Calculated properties

Pb2CuAuO4 in P4/mmm by mBEEF → average volume per atom 15.7 Å³/atom
ScAg2Si2 in I4/mmm, keeping the EuAg2Si2 lattice by DFT-HSE06 (remark: without LO-TO splitting) → highest phonon wavenumber at q = 0 (without LO–TO splitting) 473 cm⁻¹
PdB3 in P-6m2 by DFT-r2SCAN → average volume per atom 8.7 Å³/atom
Hg2Zn4S5Se in R3m by DFT-r2SCAN → computed smallest direct gap 0.931 eV
AlPbO3 in P-31m, +0.5% strain applied along the [11-20] axis by DFT-PBEsol → computed band gap 0.18 eV
AgNi2VS4 in P-42m, +1.2% strain applied along the [110] axis by OFR2 → DOS within ~0.2 eV of EF 0.636 states/eV per atom, near-EF spin polarization -78.65 %, highest spin moment of any atom 0.637 μB
Ni2PdCu3P6 in R-3 by DFT-r2SCAN → average volume per atom 13.9 Å³/atom
ordered Ta0.5Nb0.5CoSi in P-4m2, +0.75% equibiaxial strain in (001) by DFT-PBEsol (remark: without LO-TO splitting) → highest phonon wavenumber at q = 0 (without LO–TO splitting) 382 cm⁻¹
CsLiMnTe2 in I-4m2 by DFT-PBEsol (remark: not the ground state; without LO-TO splitting) → highest phonon wavenumber at q = 0 (without LO–TO splitting) 325 cm⁻¹
ordered LaCo2Sb1.5As0.5 in Amm2 by DFT-r2SCAN → average volume per atom 19.7 Å³/atom
V5Zn in Cmmm by DFT-r2SCAN → crystallographic density Dx 6.652 g/cc, mean NN distance 2.496 angstrom, lattice parameter along the a axis 4.322 angstrom, cell length b 12.12 angstrom, c 3.050 angstrom, average distance from the Zn site to its 14 nearest neighbors 2.782 angstrom
YCuNiGe2 in I-4m2 by DFT-PBEsol → resistivity ρ at 300 K 12.5 μΩ cm
TiSnPtSe6 in P312 by r2SCAN+rVV10+SOC (remark: doubtful: the gap is so narrow that the bands may be inverted) → hole conductivity effective mass (directional harmonic mean) 0.427 m_0
CaSn2Te3 in Immm by DFT-HSE06 → average volume per atom 32.5 Å³/atom
Ca2CuO2Br in R-3m by M06 → computed band gap 5.25 eV
MgHfCoGa in F-43m, keeping the MgHfRhGa lattice by DFT-PBEsol → DOS within ~0.2 eV of EF 0.601 states/eV per atom, ⟨vF⟩ 3.213 10⁵ m/s, near-EF spin polarization -32.02 %, highest spin moment of any atom 0.560 μB